DFT results

| compound | system | functional | remark | result |
|---|---|---|---|---|
| H<sub>2</sub>O_ads + O_ads → 2 OH_ads on the (110) surface of tungsten | - | RPBE//rev-vdW-DF2 | a lower minimum lies just before the saddle | activation barrier from the separately adsorbed reactants 0.57 eV |
| alpha-quartz silicon dioxide | Sn<sub>Si</sub>-V<sub>O</sub> pair, charge +1, spin 1/2, about C1 symmetry, nucleus: Si with 4 O at 1.60 to 1.62 Å, 3.31 Å from the atom with the most spin | DD-PBE0 on HSE06 geometries | this charge is never the stable one | net spin on the atom (in its Voronoi cell) 0.006 electrons |